Calculated properties

According to DFT-HSE06, As substituting for P in Tl3PO4 (P63) (1 in 4) (remark: doubtful: it includes the strain energy of another functional's geometry) has a ΔE_sub of 4.14 eV. At the MS1 level, Zr substituting for V in VSiSb (P4/nmm) (1 in 8) shows a ΔE_sub of -0.23 eV. At the DFT-HSE06 level, Cd_In in Yb2Pd2In (P4/mbm, no. 127) (1/6 substitution) shows a ΔE_sub of 0.28 eV. According to MACE-MPA-0 (machine-learned potential), Cu_Pd in Pd3In (Pm-3m, no. 221) (1/24 substitution) has a ΔE_sub of 0.08 eV. At the DFT-r2SCAN level, Ba substituting for Ca in CaTl2O4 (Cmcm) (1 in 6) shows a ΔE_sub of 0.90 eV. According to DFT-r2SCAN, S_As (next to 4 Ga) in InGa2P2As (Pmm2, no. 25) (1/4 substitution) (remark: doubtful) has a ΔE_sub of 0.51 eV. According to SevenNet-l3i5 (machine-learned potential), Zn_Si (9-fold site) in ScRh3Si7 (R-3c, no. 167) (1/28 substitution) has a ΔE_sub of 0.01 eV. According to PBEsol+D3(BJ), S_N (site 1 of 6) in Sn2GeSi3N8 (Cm, no. 8) (1/16 substitution) (remark: doubtful: it includes the strain energy of another functional's geometry) has a ΔE_sub of 2.26 eV. At the PET-MAD-S 1.6 (machine-learned potential) level, Hg_Tl (site 1 of 2) in ScTl2SbTe4 (P2/m, no. 10) (1/8 substitution) shows a ΔE_sub of 0.71 eV. According to SevenNet-l3i5 (machine-learned potential), Fe_Pd in L12 Pd3Sn (Pm-3m, no. 221) (1/24 substitution) has a ΔE_sub of 0.96 eV. According to DFT (LDA), Li_Ga in chalcopyrite CuGaTe2 (I-42d, no. 122) (1/8 substitution) (remark: doubtful: it includes the strain energy of another functional's geometry) has a ΔE_sub of -0.21 eV. According to DFT-PBEsol, Bi substituting for W (5-fold site) in La2W2O9 (P-1) (1 in 4) (remark: doubtful: two programs disagree under PBEsol) has a ΔE_sub of 7.70 eV. At the MACE-MPA-0 (machine-learned potential) level, Ag_Cu in Mg3Y2Cu (R-3m, no. 166) (1/4 substitution) shows a ΔE_sub of -0.49 eV. At the DFT-PBEsol level, vanadium substituting for tantalum in TaW2Mo3 (P4/mmm, no. 123) (1/4 substitution) shows a ΔE_sub of 0.27 eV. According to r2SCAN+D3(BJ), S_O in Nb2O2F3 (C2/c, no. 15) (1/8 substitution) (remark: doubtful: it includes the strain energy of another functional's geometry) has a ΔE_sub of 3.43 eV. According to rVV10, Sn substituting for Sb (site 2 of 3) in Ge2BiSb3Te8 (Cm) (1 in 9) has a ΔE_sub of -0.25 eV. At the vdW-DF-cx level, Ag_Mg in CaMgGa2 (P4/mmm, no. 123) (1/8 substitution) (remark: doubtful: it includes the strain energy of another functional's geometry) shows a ΔE_sub of 0.47 eV. According to SevenNet-l3i5 (machine-learned potential), As_S (next to 1 Mg and 3 Mn) in Mg2CrMn3S8 (R-3m, no. 166) (1/16 substitution) has a ΔE_sub of 1.52 eV. At the SCAN+rVV10 level, P_Sb (next to 3 Cd and 1 Sb) in Cd3Tl2Sb3 (P-1, no. 2) (1/12 substitution) (remark: doubtful: it includes the strain energy of another functional's geometry) shows a ΔE_sub of 0.14 eV. At the DFT-HSE06 level, Pb substituting for Ge (next to 1 Ge and 4 Rh) in Y2IrRh3Ge4 (C222) (1 in 12) shows a ΔE_sub of 2.02 eV. According to DFT-r2SCAN, N substituting for C in Y2CS (P63/mmc) (1 in 8) has a ΔE_sub of -2.62 eV. At the optPBE-vdW level, Cr_Al in CaF2-type PtAl2 (1/16 substitution) (remark: doubtful: it includes the strain energy of another functional's geometry) shows a ΔE_sub of 1.81 eV. At the DFT-PBEsol level, Ni_Cr in WMoCrC3 (P-6, no. 174) (1/6 substitution) shows a ΔE_sub of 2.79 eV. According to DFT (LDA), C_N in U2N2Te (I4/mmm, no. 139) (1/10 substitution) (remark: doubtful: it includes the strain energy of another functional's geometry) has a ΔE_sub of 3.01 eV.